DFT results

We ran ωB97M-V/C-PCM//B3LYP-D4 on the aqueous oxidation of the Ge-Ge bond of Ge(OH)2-Ge on an edge of a ten-atom cage cut from germanium and capped with H, as on a (100) face (a cluster model of germanium) by H2O2 (3 further explicit waters, etchant at 1 mol/L, one-step oxidation) (remark: this method missed its lab check; ωB97M-V's barriers for Ge and SiGe are far above those from measured etch rates) and found that its Gibbs energy barrier at 25 °C (largest rise from the reactants or any minimum reached first) is 127.7 kJ/mol and its log10 of the Eyring rate per bond in s⁻¹ (25 °C, 1 mol/L of etchant) is -9.6. We ran LC-ωPBE-D3(BJ)/SMD//B3LYP-D4 on the aqueous cleavage of the Si-O bond of SiF-O at a bridgehead of the cage Si(OSiH2O)3SiH (a cluster model of SiO2) by F⁻ (with 3 extra explicit water molecules and 1 M etchant, via an associative route other than the lowest route identified) (remark: this method missed its lab check) and found that its Gibbs energy barrier at 25 °C (largest rise from the reactants or any minimum reached first) is 59.8 kJ/mol. When Ge–H oxidation in GeH2(SiH3)–H (SiGe cluster model) by H2SO5(aq) (extra explicit H2O: 3, etchant: 1 M and preassociated, oxidation: single-step) is calculated with PBE0-D3(BJ)/SMD//B3LYP-D4 (remark: this method missed its lab check; B3LYP-D4 and ωB97M-V disagree, so the saddle may be misplaced; ωB97M-V's barriers for Ge and SiGe are far above those from measured etch rates), the Gibbs energy barrier at 25 °C (largest rise from the reactants or any minimum reached first) is 103.5 kJ/mol and the log10 of the Eyring rate per bond in s⁻¹ (25 °C, 1 mol/L of preassociated etchant) is -5.3. When the aqueous cleavage of the Ge-O bond of GeH2(GeH3)-OH (a cluster model of germanium) by acid hydrolysis with H3O⁺ (3 further explicit waters, etchant at 1 mol/L, associative path) is calculated with ωB97M-V/SMD//B3LYP-D4 (remark: this method missed its lab check; rough, as its top isn't a saddle), the Gibbs energy barrier at 25 °C (largest rise from the reactants or any minimum reached first) is 28.1 kJ/mol, the log10 of the Eyring rate per bond in s⁻¹ (25 °C, 1 mol/L of etchant) is 7.9 and the log10 of the second-order Eyring rate constant per bond in L mol⁻¹ s⁻¹ (25 °C, dilute limit) is 7.9. When the Si-O hydrolysis step in acidic wet etching of SiO2 (modeled by the Si(OH)3-OSiH3 cluster) with aqueous H3O⁺ (with 6 extra explicit water molecules and 1 M etchant, via an associative route other than the lowest route identified) is calculated with ωB97M-V/SMD//B3LYP-D4 (remark: this method missed its lab check; probably too high, as the hydronium must stay beside the bond), the Gibbs energy barrier at 25 °C (largest rise from the reactants or any minimum reached first) is 75.4 kJ/mol. When Si-O bond cleavage in SiF3-OSiH3 by H2O(aq) aided by AcOH, with SiF3-OSiH3 as a model cluster for SiO2 (with 3 extra explicit water molecules and 1 M etchant, via an associative route other than the lowest route identified) is calculated with ωB97M-V/C-PCM//B3LYP-D4 (remark: this method missed its lab check; rough, as a constrained structure stands in for a saddle), the Gibbs energy barrier at 25 °C (largest rise from the reactants or any minimum reached first) is 37.9 kJ/mol. When the aqueous cleavage of the Si-O bond of Si(OH)-O at a corner of the cube Si8O12, whose other corners bear H (a cluster model of SiO2) by water (helped by H3PO4) (microsolvated by 3 extra waters, 1 mol/L etchant, direct reaction without forming an adduct, not the most favorable path found) is calculated with LC-ωPBE-D3(BJ)/SMD//B3LYP-D4 (remark: this method missed its lab check), the Gibbs energy barrier at 25 °C (largest rise from the reactants or any minimum reached first) is 93.5 kJ/mol. We ran PBE0-D3(BJ)/SMD//B3LYP-D4 on the aqueous GeH(SiH3)2-SiH3 + NH2O⁻ reaction (Ge–Si cleavage, SiGe cluster model) (microsolvated by 3 extra waters, 1 mol/L etchant, direct reaction without forming an adduct, not the most favorable path found) (remark: this method missed its lab check; ωB97M-V's barriers for Ge and SiGe are far above those from measured etch rates) and found that its Gibbs energy barrier at 25 °C (largest rise from the reactants or any minimum reached first) is 143.6 kJ/mol. When Ta-N scission by H3PO4 at an oxidized Ta nitride surface (aqueous, cluster model TaO(OH)2-NHTaO(OH)2) (3 extra explicit H2O, [etchant] = 1 M, incoming ligand coordinates to the metal first) is calculated with ωB97M-V/SMD//B3LYP-D4 (remark: this method missed its lab check; another path, with a much lower barrier, may be taken instead; rough, as its top isn't a saddle; the metal has fewer neighbors than in many solids, so may react far more easily than its film; the metal may hold too few waters; ωB97M-V's barriers on metals are below measured ones; forms with a further bridge, which can be much lower, were left out), the Gibbs energy barrier at 25 °C (largest rise from the reactants or any minimum reached first) is 42.9 kJ/mol and the log10 of the Eyring rate per bond in s⁻¹ (25 °C, 1 mol/L of etchant) is 5.3. When the oxidative reaction of the HO2⁻ ion with the Ge–Ge linkage of Ge(OH)2F–GeH3 (a molecular model of germanium) in aqueous medium (stepwise oxidative pathway, 1 M etchant, 3 added explicit waters) is calculated with ωB97M-V/SMD//B3LYP-D4 (remark: this method missed its lab check; probably too high, as this functional overestimates saddles with a long O-O bond; ωB97M-V's barriers for Ge and SiGe are far above those from measured etch rates), the Gibbs energy barrier at 25 °C (largest rise from the reactants or any minimum reached first) is 82.4 kJ/mol, the log10 of the Eyring rate per bond in s⁻¹ (25 °C, 1 mol/L of etchant) is -1.6 and the log10 of the second-order Eyring rate constant per bond in L mol⁻¹ s⁻¹ (25 °C, dilute limit) is 2.2. When the cleavage of the Ti–O bond by HCl in water for the Ti(OH)3-OTi(OH)3 cluster model of TiO2 (route starting with metal binding of the new group, in 1 M pre-associated etchant with 3 extra explicit solvent waters) is calculated with ωB97M-V/SMD//B3LYP-D4 (remark: this method missed its lab check; the metal has fewer neighbors than in many solids, so may react far more easily than its film; the metal may hold too few waters; ωB97M-V's barriers on metals are below measured ones; forms with a further bridge, which can be much lower, were left out), the Gibbs energy barrier at 25 °C (largest rise from the reactants or any minimum reached first) is 44.1 kJ/mol and the log10 of the Eyring rate per bond in s⁻¹ (25 °C, 1 mol/L of preassociated etchant) is 5.1. We ran r2SCAN-D4/SMD//B3LYP-D4 on the aqueous cleavage of the Si-O bond of Si(OH)3-OSi(OH)3 (a cluster model of SiO2) by HF (2 further explicit waters, etchant at 1 mol/L, associative path) (remark: this method missed its lab check) and found that its Gibbs energy barrier at 25 °C (largest rise from the reactants or any minimum reached first) is 48.1 kJ/mol and its log10 of the Eyring rate per bond in s⁻¹ (25 °C, 1 mol/L of etchant) is 4.4.